r2SCAN predicts that GeRu₂O₅ in Pmn2₁, no. 31 (remark: the magnetic order is undecided) has a μ_0M_s of 0.06 T and a Fermi-level spin polarization magnitude of 15 %.

r2SCAN+U gives Ni2Rh2O5 in P1 a μ_0M_s of 0.09 T and a magnetic energy difference ΔE = E_other − EFM (lowest-energy other order) of -76 meV per magnetic atom.

r2SCAN gives Heusler Rh2MnSn in Fm-3m a μ_0M_s of 0.96 T, a Fermi-level spin polarization magnitude of 64 % and a magnetic energy difference ΔE = E_other − EFM (lowest-energy other order) of 60 meV per magnetic atom. Measurements on Rh2MnSn (Fm-3m) find a saturation moment per atom of 0.775 μB (L2_1).

r2SCAN predicts that dicobalt silicide (Co₂Si) in Pnma, no. 62 has a μ_0M_s of 0.57 T, a Fermi-level spin polarization magnitude of 29 % and a magnetic energy difference ΔE = E_other − EFM (lowest-energy other order) of 16 meV per magnetic atom.

HSE06 predicts that double perovskite Ba₂CaIrO₆ has a μ_0M_s of 0.00 T.

r2SCAN predicts that NbWCo₂ in P3̄, no. 147 has a μ_0M_s of 0.63 T, a Fermi-level spin polarization magnitude of 21 % and a magnetic energy difference ΔE = E_other − EFM (lowest-energy other order) of -10 meV per magnetic atom.